- TiAgAl2 in I-4m2: MACE-MPA-0 (machine-learned potential) lowest optical phonon at the zone centre (negative if imaginary) 147.4 cm⁻¹